{"formula": "AsTe2", "sg": "C2/m", "case": "Cl substituting for Te (3-fold site), 1 in 24", "xc": "DFT (LDA)", "energy of substitution [eV]": -0.99}
{"formula": "TiRu₂NiAl₂", "sg": "P4mm, no. 99", "case": "Hf_Ti, on 1 of 4 sublattice sites", "xc": "r2SCAN+SOC", "energy of substitution [eV]": 0.33}
{"formula": "Hf₅Ir₃", "sg": "P6₃/mcm, no. 193", "case": "Ti_Hf (8-fold site), on 1 of 20 sublattice sites", "xc": "DFT-HSE06", "energy of substitution [eV]": -0.23}
{"formula": "Hf₅Ge₃", "sg": "P6₃/mcm, no. 193", "case": "In_Hf (8-fold site), on 1 of 20 sublattice sites", "xc": "MACE-MPA-0 (machine-learned potential)", "energy of substitution [eV]": 2.06}
{"formula": "KYTe₂", "sg": "R-3m, no. 166", "case": "Sb_Te, on 1 of 14 sublattice sites", "xc": "DFT-PBEsol", "energy of substitution [eV]": 2.22}
{"formula": "double perovskite barium indium tantalate", "case": "Sc_Ba, on 1 of 8 sublattice sites", "xc": "WC", "remark": "doubtful: it includes the strain energy of another functional's geometry", "energy of substitution [eV]": 2.80}
{"formula": "černýite (copper cadmium tin sulfide)", "case": "vanadium-for-Sn substitution, on 1 of 4 sublattice sites", "xc": "SevenNet-l3i5+D3(BJ) (machine-learned potential)", "energy of substitution [eV]": -0.48}
{"formula": "Cu₃Sn", "sg": "I4/mmm, no. 139", "case": "Au_Cu (site 2 of 2), on 1 of 24 sublattice sites", "xc": "DFT-PBEsol", "energy of substitution [eV]": 0.00}
{"formula": "In₅AlN₃As₃", "sg": "Cm, no. 8", "case": "Se_As (site 2 of 3), on 1 of 9 sublattice sites", "xc": "DFT-HSE06", "energy of substitution [eV]": -0.53}
{"formula": "Ca₆YSe₈", "sg": "I4/mmm, no. 139", "case": "Cd_Ca, on 1 of 12 sublattice sites", "xc": "DFT-HSE06", "energy of substitution [eV]": 3.37}
{"formula": "ordered Hf₀.₈Ti₀.₂S₂", "sg": "P-3m1, no. 164", "case": "Sb_Ti, on 1 of 4 sublattice sites", "xc": "HSE06+D3(BJ)", "remark": "doubtful: it includes the strain energy of another functional's geometry", "energy of substitution [eV]": 3.63}
{"formula": "MnFe2Al", "sg": "I4/mmm", "case": "Bi substituting for Mn, 1 in 8", "xc": "DFT-PBEsol", "energy of substitution [eV]": 2.68}
{"formula": "Fe₁₃Ge₃", "sg": "Pm-3m, no. 221", "case": "Mo_Ge, on 1 of 6 sublattice sites", "xc": "DFT-r2SCAN", "remark": "doubtful", "energy of substitution [eV]": 0.62}
{"formula": "Cu₂HgSiSTe₃", "sg": "Cm, no. 8", "case": "Sb_Te (site 1 of 2), on 1 of 12 sublattice sites", "xc": "DFT-r2SCAN", "energy of substitution [eV]": 0.76}
{"formula": "La2Pd4AuSb3", "sg": "C222", "case": "Pt substituting for Pd (site 2 of 3), 1 in 12", "xc": "DFT-HSE06", "remark": "doubtful: it includes the strain energy of another functional's geometry", "energy of substitution [eV]": 0.10}
{"formula": "ordered MoS₀.₅Se₁.₂₅Te₀.₂₅", "sg": "Pm, no. 6", "case": "vanadium-for-Mo substitution (next to 2 S, 3 Se and 1 Te), on 1 of 16 sublattice sites", "xc": "MACE-MPA-0+D3(BJ) (machine-learned potential)", "energy of substitution [eV]": 0.07}